According to HSE06 ΔSCF on r2SCAN+rVV10 geometries, a C atom (in C2H5O; bonded to 2 H, O and C) of reacted Si(OEt)4 (split into C6H15O3Si (on Si) and C2H5O (on Si)) on bare Si(100) slab with p(2×2) dimer buckling (coverage 0.85 × 10¹⁴ cm⁻²) (remark: its lab check passed, but had no case like this; other products may be lower) has a C 1s core-level binding energy (CLBE, from the surface's pre-adsorption vacuum level, aligned to one measured peak) of 291.61 eV.
At the r2SCAN+rVV10 level, the reaction Si-H* + Hf(NEtMe)4 → Si-Hf(NEtMe)3* + HNEtMe (ligand exchange on a hydrogen-ended surface) on Si0.5Ge0.5(100)-(2×1):H surface (one H per dimer atom) (A = 1.22 nm² per surface cell) (remark: one random arrangement of the alloy) shows a d(H–N) at the TS (bond formed) of 1.34 Å, a d(Hf–Si) at the TS (bond formed) of 4.47 Å, a TS bond length of the Si–H bond that is cleaved of 1.81 Å, a TS bond length of the Hf–N bond that is cleaved of 2.18 Å and a lower bound on ν‡ (imaginary mode, absolute value) of 948 cm^-1.